First-principles data

Q: What does r2SCAN give for V_Se (q = 0) (next to 3 Ni) in a sheet of IrNi3Se8 (36-atom simulation cell)?
A: The thickness t measured between outermost atomic centres is 2.643 Å, the average outward breathing displacement of the defect's nearest neighbours is 0.069 Å and the maximum displacement of a host atom from its unrelaxed position is 0.069 Å.

Task: estimate the PBEsol result for Se_Sn (q = 0) (next to 4 S and 2 Se) in a sheet of Sn3S2Se4 (27-atom simulation cell).
Answer: thickness t measured between outermost atomic centres 3.257 Å, average outward breathing displacement of the defect's nearest neighbours -0.037 Å and maximum displacement of a host atom from its unrelaxed position 0.044 Å